r2SCAN meta-GGA gives the Ti-N pair (Ti on Al's site and interstitial N) in RuAl (space group Pm-3m) (CsCl type structure, 108-site supercell) a distance between the titanium and nitrogen atoms in the most energetically favorable arrangement found of 1.88 Å.
B3LYP-D4/C-PCM predicts that the third transition state in the aqueous cleavage of the Ti-N bond of Ti(OH)3-NHTi(OH)3 (a cluster model of the oxidised surface of a nitride of Ti) by two HF (3 further explicit waters, etchant at 1 mol/L, its parts already together, a path on which the metal first binds the new group; at this point: Ti-N breaks) has a Ti–N distance to the leaving group of 2.864 Å and a modulus of the imaginary frequency ω_i of 53 cm^-1.
ωB97X-D3(BJ) gives the gas-phase formation of Ti(NH2)4 and HBr from Ti(NH2)3Br and NH3 by protonolysis a length of the newly formed Ti–N bond in the first product of 1.89 Å, a Mayer bond order of the first product's new titanium–nitrogen bond of 1.06, a charge on Ti in the first product from Hirshfeld population analysis of 0.58 e, a length of the newly formed H–Br bond in the second product of 1.42 Å and a Mayer bond index for the H-Br bond formed in the second product of 0.99.
ωB97X-D3(BJ) gives the gas-phase protolysis Ti(N(CH3)2)3Cp + HCOOH → Ti(N(CH3)2)2(HCOO)Cp + HN(CH3)2 a r(Ti–N) of the reacting bond in the first reactant of 1.91 Å, a Mayer bond order of the reacting Ti-N bond in the first reactant of 1.00, a Hirshfeld atomic charge on titanium in reactant 1 of 0.44 e, a H–O bond length (reacting bond, second reactant) of 0.97 Å and a Mayer bond order in reactant 2 of the H–O bond involved in the reaction of 0.95.